DFT results

With hybrid DFT (HSE06), we obtain for the Ga_As–Ga_As complex in GaAs (charge 0, spin 1, about Cs symmetry, nucleus: Ga with 4 Ga at 2.40 to 2.57 Å, part of the defect and with the most spin, mean of 2 alike) (remark: the ground state is unsure; the isotropic part lacks core polarization) a smallest-magnitude principal value of the ⁶⁹Ga hyperfine tensor of 34.6 MHz, an intermediate-magnitude principal value of the ⁶⁹Ga hyperfine tensor of -86.0 MHz and a largest-magnitude principal value of the ⁶⁹Ga hyperfine tensor of -86.6 MHz.
With hybrid DFT (HSE06), we obtain for the Ca_Ga–Sc_Ga complex in GaN (charge +1, spin 1, about Cs symmetry, nucleus: Ga with 4 N at 1.93 to 1.95 Å, 4.66 Å from the atom with the most spin, mean of 2 alike) (remark: the isotropic part lacks core polarization) a smallest-magnitude principal value of the ⁶⁹Ga hyperfine tensor of -2.31 MHz, an intermediate-magnitude principal value of the ⁶⁹Ga hyperfine tensor of -7.14 MHz and a largest-magnitude principal value of the ⁶⁹Ga hyperfine tensor of -7.28 MHz.
With hybrid DFT (HSE06), we obtain for Bi on Ga's site in β-Ga2O3 (C2/m) (charge +1, spin 1/2, on the Ga site with 6 O at a mean 2.00 Å, about Cs symmetry, nucleus: Ga with 6 O at 1.93 to 2.09 Å, 5.52 Å from the atom with the most spin, mean of 2 alike) (remark: the isotropic part lacks core polarization) a smallest-magnitude principal value of the ⁶⁹Ga hyperfine tensor of 13.4 MHz, an intermediate-magnitude principal value of the ⁶⁹Ga hyperfine tensor of 13.4 MHz and a largest-magnitude principal value of the ⁶⁹Ga hyperfine tensor of 13.9 MHz.